| Compound | Symmetry | Method | Bulk modulus [GPa] |
|---|---|---|---|
| Hf4Co7Sn4 | P-43m | r2SCAN meta-GGA | 159 |
| Ra4Nb6O13 | I4mm | r2SCAN meta-GGA | 153 |